Computed values

r2SCAN predicts that a neutral Co monovacancy (V<sub>Co</sub>) in Co2 Fe1 Ga4 (space group I4/mmm) (28-atom cell) (remark: doubtful) has a mean radial shift ⟨Δr⟩ of the defect's first neighbours (negative if inward) of -0.019 Å and a greatest distance moved by any host atom of 0.041 Å.

PBEsol+DMFT gives a Ti dopant on a Co site (Ti<sub>Co</sub>) in B20 cobalt monosilicide (space group P2<sub>1</sub>3) (1 in 16) a largest long-lived d-shell local moment in the paramagnetic state of 0.335 μ_B and a highest instantaneous on-site magnetic moment of the d electrons of 1.663 μ_B.

optPBE-vdW predicts that C1 Ge5 Si2 (space group Cmm2) has a D(E) averaged from about 0.4 eV below to about 0.4 eV above E<sub>F</sub> of 0.107 states/eV per atom.

r2SCAN gives a neutral Pd monovacancy (V<sub>Pd</sub>) (next to 1 Ge and 5 Si) in Ge1 Ni3 Pd3 Si5 (space group P4mm) (48-atom cell) a D(E) averaged from about 0.4 eV below to about 0.4 eV above E<sub>F</sub> of 0.292 states/eV per atom.

r²SCAN+SOC gives a neutral Sc monovacancy (V<sub>Sc</sub>) (14-fold site) in Cu1 Ir2 Sc3 (space group Cmmm) (24-atom cell, from the pure elements) (remark: doubtful: it includes the strain energy of another functional's geometry) a ΔE<sub>f</sub> of 3.7 eV.

LDA predicts that Zr substituting for Ca (site 3 of 3) in 5H-CaAlSi (space group P-6m2) (1 in 15) (remark: doubtful: it includes the strain energy of another functional's geometry) has a substitution energy of 0.2 eV.

PET-MAD-S 1.6 (machine-learned potential) predicts that a Ta dopant on a Ca site (Ta<sub>Ca</sub>) in Ca1 Mg1 Sn6 (space group P4/mmm) (1 in 4) has a substitution energy of 3.4 eV.

HSE06 predicts that a neutral Sc-on-La antisite in LaScNi4 (space group F-43m) (24-atom cell, from the pure elements) (remark: doubtful: it includes the strain energy of another functional's geometry) has a ΔE<sub>f</sub> of -0.9 eV.

r²SCAN+rVV10 predicts that La2 Ni2 Sn1 (space group P4/mbm) has a mean atomic volume of 22 Å³ per atom.

LDA predicts that an Au dopant on an In site (Au<sub>In</sub>) in epsilon-indium sulfide (1 in 12) (remark: doubtful: it includes the strain energy of another functional's geometry) has a substitution energy of 2.4 eV.

PBEsol gives Cd substituting for Zn (10-fold site) in ZrCu2Zn10 (space group P-1) (1 in 20) a substitution energy of 0.8 eV.

HSE06 gives Ba2 Bi1 Lu1 O6 (space group C2/m) a theoretical maximum bandgap in the neighbourhood of the Fermi energy of 3.366 eV and a theoretical HOMO-LUMO energy gap ΔE<sub>HL</sub> of 3.366 eV.